DFT results

Within PBEsol, Nb_Cu (site 2 of 2) in kesterite Cu2GeTe4Zn (1 out of 8) (remark: doubtful: the moment doesn't fit the electron count, so bands are partly filled on this k-mesh) is found to have a theoretical highest occupied to lowest unoccupied eigenvalue gap of 0.000 eV.